First-principles data

1. non-crystalline SiO2 with 4.1 F atoms per square nanometre, ligand transfer F* + Hacac → acac* + HF, which hands acac to a top Si atom (originally bonded to 3 O and 1 F), surface unit cell of 1.45 nm²: ωB97M-V//r²SCAN+rVV10 with a CCSD(T) cluster correction (remark: not checked against measurements; one patch of a glass that a learned potential made) adsorption energy of the unreacted molecule (negative = exothermic) -0.69 eV, overall reaction energy, separated reactants to separated products 0.39 eV, reaction energy to the adsorbed products, referenced to the separated reactants, excluding desorption 0.18 eV, reaction energy of the product desorption step 0.21 eV
2. gaseous Al(OMe), name: methoxoaluminium: binary-encounter-Bethe (BEB) theory on Hartree-Fock orbitals with an ωB97M-V threshold (remark: not checked against measurements) 70 eV total electron ionisation (EI) cross-section 7.54 Å², 100 eV total electron ionisation (EI) cross-section 7.20 Å², 200 eV total electron ionisation (EI) cross-section 5.61 Å², 500 eV total electron ionisation (EI) cross-section 3.26 Å², 1000 eV total electron ionisation (EI) cross-section 1.97 Å²
3. amorphous In-Zn oxide (In:Zn = 1:1), In atom (neighbours O at 2.16, 2.22, 2.22, 2.25, 2.26 and 2.28 Å; nearest metal Zn at 2.89 Å; 4.84 Å from the defect) at an O vacancy (charge +1; the missing O was bonded to 1 In and 2 Zn; nearest metals Zn at 1.7 Å, Zn at 2.0 Å, In at 2.4 Å, In at 3.4 Å and Zn at 3.6 Å): HSE06 on r²SCAN geometries (remark: a learned potential made the glass; the structure isn't a minimum in HSE06; it may ionize in a larger cell; this form is never the stable one in HSE06) s-orbital spin population in the atom's PAW sphere 0.004 electrons, p contribution to the atom's net spin in its projector augmented-wave (PAW) sphere 0.001 electrons, d component of the site-projected spin magnetisation (PAW sphere) 0.000 electrons
4. NbOI2-structured monolayer NbOBr2, at +4% strain along the halogen-bridged axis with the other axis held, relaxed from a polar start: r²SCAN+rVV10 (remark: this method missed its lab check) polar displacement of the metals along the metal-oxygen chain axis 0.109 Å
5. wurtzite GaN doped with 8.33% In on the cation sites, cell relaxed to zero stress, single Ga44In4N48 SQS, lowest-energy polarization inversion path found with no imposed uniformity, 48 f.u.: DFT-PBEsol (remark: not checked against measurements) ΔEsw (switching barrier) 111.8 meV per formula unit
6. [MoO2(C3H5O3)(OH)(H2O)] in water, distorted octahedral, singlet, ligand bound by 1 alcohol O and 1 carboxyl O, protonated at carboxyl O; ligand, in any protonation state: L-lactate: ωB97M-V/SMD//B3LYP-D4 with no outer waters IAO partial charge of Mo 1.87 e, intrinsic atomic orbital charge on the L-lactate ligand -0.3 e, aqua ligand charge (IAO) 0.11 e, average partial charge on an oxo oxygen atom from intrinsic atomic orbital analysis -0.63 e, hydroxide ligand IAO charge -0.41 e, intrinsic atomic orbital (IAO) charge of the most positive hydrogen 0.444 e
7. NiSi2, {100}-microfaceted close-packed step (A step) on the (111) surface, C1 (fluorite), unreconstructed, vicinal plane: (335), terrace: 12.1 Å wide with a complete Si-Ni-Si top layer, step: one layer high and stoichiometric, edge: most stable in PBEsol at the centre of the chemical potential window, lowest coordination number: 5 (Si), site: Si with coordination number 8 within 2.80 Å: DFT-PBEsol outward displacement from the bulk position normal to the vicinal surface 0.17 Å, average relative bond-length change Δd/d_bulk 1.4 %
8. cubic Mo (Im-3m, No. 229), indium on the molybdenum site at a pure edge dislocation with Burgers vector along ⟨100⟩, dislocation with b = ⟨100⟩ lying along ⟨011⟩ in the (011) slip plane, defect–image distance 8.9 Å along the line: r²SCAN on PBEsol geometries (remark: this method missed its lab check in other metals) binding energy to the dislocation (positive = attractive) 1.48 eV
9. CH2CHCHCH* + O* → CH2CHCHC* + OH* on Ru(10-11): optB88-vdW//rev-vdW-DF2 (remark: the same calculation in rev-vdW-DF2 missed its lab check) E_act vs. separately adsorbed reactants 1.09 eV
10. SiHCH3 on the Si/Ti-terminated C54 TiSi2(131) surface (a < b < c setting): rev-vdW-DF2 (remark: this method missed its lab check) ΔEf (vs. CH4(g), SiH4(g), H2(g)) -1.11 eV
11. antipolar Pbca Hf0.5Zr0.5O2 (100) slab in vacuum (12 cation layers), indexed with a = 10.0 Å, b = 5.2 Å, c = 5.1 Å, alternating Hf/Zr layers, no adsorbates: r²SCAN+rVV10 (remark: not checked against measurements) surface stress along the 5.06 Å cell edge (tensile positive) -2.47 N/m, τ⊥ (surface stress normal to the 5.06 Å cell edge, tension positive) 0.58 N/m, unsigned shear surface stress along the cell's 5.06 Å side 0.10 N/m
12. the reaction CH3CHCH2* → CH2CHCH2* + H* on Rh(111) precovered with 9.9 CO per nm², 1.01 nm² cell: RPBE//rev-vdW-DF2 (remark: any barrier to entering the layer is left out) TS energy vs. gas-phase reactant 2.08 eV